Calculated properties

baddeleyite-type hafnium oxide, Ba_Hf–Ti_Hf pair, charge -3, spin 1/2, about C1 symmetry, nucleus: Ba with 8 O at 2.39 to 3.37 Å, part of the defect, 3.64 Å from the atom with the most spin
functional: hybrid DFT (HSE06)
remark: the isotropic part lacks core polarization
principal ¹³⁷Ba hyperfine value (smallest in size): -1.27 MHz
principal ¹³⁷Ba hyperfine value (middle in size): -1.70 MHz
principal ¹³⁷Ba hyperfine value (largest in size): -2.64 MHz

A-type lanthanum oxide, Sc_La defect, charge 0, atom: O with 5 La at 2.51 to 2.75 Å and 1 Sc at 3.23 Å, 3.2 Å from the defect
functional: r2SCAN ΔSCF
remark: such values missed their lab check
O 1s binding energy shift with respect to the corresponding site in the pristine bulk: -0.17 eV
O 1s BE shift referenced to the mean over O sites in the pristine host: -0.43 eV
initial-state O 1s binding-energy shift with respect to the corresponding site in the pristine crystal: -0.17 eV
screening contribution to the O 1s binding-energy shift with respect to the corresponding site in the pristine crystal: 0.00 eV

amorphous mixed oxide of indium, gallium and zinc in the atomic proportions 1:4:1, Ga atom (neighbours O at 1.84, 1.85 and 1.99 Å; H at 1.56 Å; nearest metal Ga at 2.99 Å; 1.56 Å from the defect) at an O vacancy holding two H (charge 0; as two H on metals; the missing O was bonded to 2 Ga and 1 Zn; nearest metals Ga at 1.8 Å, Ga at 2.4 Å, Zn at 2.6 Å, Ga at 3.0 Å and Ga at 3.6 Å)
functional: HSE06 ΔSCF on r2SCAN geometries
remark: not checked against measurements; a learned potential made the glass; includes a lasting rearrangement of the glass
Ga 2p XPS binding energy shift vs. the mean over Ga atoms in the defect-free film: -0.36 eV

the reaction NH3* + Cl* → NH2* + HCl* on Rh(211) precovered with 5.6 Cl per nm², 1.07 nm² cell
functional: r2SCAN+rVV10//rev-vdW-DF2
remark: the same calculation in rev-vdW-DF2 missed its lab check on clean surfaces' barriers; the layer rearranges into a higher form than its reference, and a lower one may exist; the slab's lower magnetic state isn't used; the clean surface's value is doubtful
ΔETS relative to the clean surface (gas-phase reference for both): 0.54 eV

gas-phase dissociative electron attachment e⁻ + SeMe(NiPr2) → SeMe⁻ + NiPr2
functional: ωB97M-V//ωB97X-D3(BJ)
remark: not checked against measurements
thermodynamic threshold energy at 0 K: 0.28 eV

gaseous Nb(OEt), name: ethoxoniobium
functional: G0W0@ωB97X-D3(BJ)//ωB97X-D3(BJ)
remark: not checked against measurements
ionization energy of occupied level 1, counted from the highest, degenerate levels grouped: 6.7 eV
ionization energy of occupied level 2, counted from the highest, degenerate levels grouped: 6.8 eV
ionization energy of occupied level 3, counted from the highest, degenerate levels grouped: 7.1 eV
ionization energy of occupied level 4, counted from the highest, degenerate levels grouped: 10.6 eV
ionization energy of occupied level 5, counted from the highest, degenerate levels grouped: 10.8 eV
ionization energy of occupied level 6, counted from the highest, degenerate levels grouped: 13.4 eV

gaseous AlH2(OSiMe3), name: dihydrido(trimethylsiloxo)aluminium
functional: binary-encounter-Bethe (BEB) theory on G0W0 levels//ωB97X-D3(BJ)
remark: not checked against measurements
electron-impact total ionization cross section (TICS) at 100 eV: 17.5 Å²
electron-impact total ionization cross section (TICS) at 200 eV: 13.6 Å²
electron-impact total ionization cross section (TICS) at 500 eV: 7.82 Å²
electron-impact total ionization cross section (TICS) at 1000 eV: 4.70 Å²

isolated Ni adatom at a close-packed step edge of Cu(100)
functional: r2SCAN+rVV10
closest Cu contact distance at the base of the step: 2.33 Å
adatom Bader charge at the step's foot: -0.06 e
absolute Hirshfeld spin moment at the foot of the step: 0.24 μB

excess oxygen atom in a-W₂C, mean over cells, most stable site half filled in equilibrium with ideal triplet O2 gas
functional: DFT (r2SCAN)
remark: not checked against measurements; a most stable site has a host atom moved to another place, and a lower one may have been missed; a learned potential made the glass
log10 of the gas pressure in bar at 25 °C: -74.6
log10 of the gas pressure in bar at 100 °C: -57.6
log10 of the gas pressure in bar at 400 °C: -27.7

zinc-blende gallium phosphide (F4̄3m), Auᵢ diffusion, path: the lowest for long-range travel, charge +1
functional: hybrid DFT (HSE06)
remark: a rival form or path lies close; not checked against measurements
migration volume ΔVm = ∂Em/∂P: -1.2 Å3
dE_m/dε for in-plane biaxial strain, (001) plane (ε > 0 in tension, min. over orientations): -3 meV/%
dE_m/dε for in-plane biaxial strain, (001) plane (ε > 0 in tension, max. over orientations): 13 meV/%
minimum strain derivative of the migration barrier over orientations, uniaxial stress along [110] (tensile strain positive): -53 meV/%
(∂Em/∂ε)_max over orientations, uniaxial stress along [110], tension positive: 50 meV/%

reaction Pt(CH3)2(cod)(g) + 6 H2(g) → Pt(s) + 5/2 C2H4(g) + 5 CH4(g), cod: 1,5-cyclooctadiene
functional: ωB97M(2) with measured sublimation enthalpies
remark: the same calculation in ωB97M-V missed its lab check
reaction enthalpy ΔH at T = 298 K: -3.84 eV

Ga-Zn-O in the amorphous phase (Ga:Zn at. ratio 5:1), O atom (bonded to 3 Ga; 2.72 Å from the defect) at an O vacancy holding one H (charge +1; as H on metal; the missing O was bonded to 3 Ga; nearest metals Ga at 1.6 Å, Ga at 1.9 Å, Ga at 3.0 Å, Ga at 3.2 Å and Ga at 3.6 Å)
functional: LAK on r2SCAN geometries
remark: such values missed their lab check; a learned potential made the glass; includes a lasting rearrangement of the glass
¹⁷O quadrupolar coupling constant C_Q: 6.38 MHz

α-quartz SiO2 (P3221), B on Si's site next to S on O's site, charge 0, spin 1/2, about C1 symmetry, nucleus: O with 2 Si at 1.61 Å, 3.02 Å from the atom with the most spin
functional: hybrid DFT (HSE06)
net p-electron spin within the atom's projector augmented-wave sphere: 0.009 electrons

WO₃ with an amorphous structure, reaction W-O + HCl → W-Cl + H-O of one molecule with one W-O bond, at one 1.76 Å bond picked for a low product, with the attacked W bonded to 5 O, and the leaving O to 2 W at an angle of 126° to the bond, in the product
functional: r2SCAN+rVV10
remark: a learned potential made the glass; its cells are open ones, with large voids; the molecule splits at another bond first
W–O distance (attacked atom to leaving atom): 2.28 Å
distance of the molecule's chlorine atom from the attacked tungsten atom: 2.33 Å
distance d(Cl–H) between the molecule's Cl and the H being transferred: 2.61 Å
r(leaving O···transferred H): 0.97 Å

gas-phase silylation Co(acac)2 + Si2H6 → Co(SiH3)(acac) + SiH3OC(CH3)(CHC(CH3)(O)), acac: acetylacetonate
functional: ωB97X-D3(BJ)
new Co–Si bond length in the first product: 2.39 Å
Mayer bond order between the newly bonded Co and Si atoms in the first product: 0.97
Co Hirshfeld charge (first product): 0.36 e

reaction Si3H8* → SiH3SiH2* + SiH3* on Ru/Si-terminated CsCl-type RuSi(110) precovered with 7.2 Cl per nm², 0.97 nm² cell
functional: harmonic transition-state theory on RPBE//rev-vdW-DF2
remark: the surface itself rearranges; the layer rearranges into a higher form than its reference, and a lower one may exist; it may split as it lands; only an estimate, as no saddle converged
decadic logarithm of the forward rate coefficient in s⁻¹ at 200 °C: 2.8
decadic logarithm of the forward rate coefficient in s⁻¹ at 300 °C: 4.5
decadic logarithm of the forward rate coefficient in s⁻¹ at 400 °C: 5.7